Computed values

RPBE//rev-vdW-DF2 run on Rh(acac)(CO)* → Rh(CO)* + acac* on Rh(100), acac: acetylacetonate (remark: this method puts whole depositions too far uphill) finished: reaction energy (each species adsorbed separately) = 0.32 eV